Calculated properties

Sc5Pt2 (Ibam) / r2SCAN meta-GGA / permittivity at 633 nm (ε1) 0.07 / permittivity at 633 nm (ε2) 18
Cs2WS4 (Pnma) / r2SCAN+rVV10 shifted to the HSE06 gap / onset of direct absorption at 1 per μm 3.08 eV / theoretical onset above band gap 0.08 eV / onset of direct absorption at 10 per μm 3.24 eV / direct absorption at 589 nm 0.00 per μm / efficiency of an ideal solar cell 0.5 μm thick by direct absorption 3.8 %
Li4TaN3 (Ibca) / r2SCAN shifted to the HSE06 gap / onset of direct absorption at 1 per μm 4.20 eV / theoretical onset above band gap 0.39 eV / onset of direct absorption at 10 per μm 4.65 eV / direct absorption at 589 nm 0.00 per μm / efficiency of an ideal solar cell 0.5 μm thick by direct absorption 0.0 %
MgZr2Pd2 (P4/mbm) / r2SCAN meta-GGA / interband ε2 (0.5 eV) 80 / interband ε2 (0.75 eV) 56 / interband ε2 (1 eV) 41 / interband ε2 (1.25 eV) 30 / interband ε2 (1.5 eV) 20 / interband ε2 (2 eV) 22